Calculated properties

With DFT-HSE06, we obtain for Au2 Se4 Si1 Zn1 (space group No. 82) a calculated smallest direct gap of 0.841 eV.